First-principles data

- N on Si's site with added H near the interface of nitrided SiO2 on Si(001), 4.2 Å into the Si from interface 1: HSE06 (remark: one site in one model; not checked against measurements) binding energy (positive = bound) relative to interstitial H located 8.6 Å into the Si, with the Fermi level at the Si valence band maximum 1.73 eV, H binding energy referenced to an interstitial site 8.6 Å inside the Si (Fermi level at the center of the Si bandgap, positive if favorable) 2.35 eV, binding energy with respect to the hydrogen interstitial 8.6 Å deep in the silicon (positive when bound) for a Fermi level at the silicon conduction band edge 2.05 eV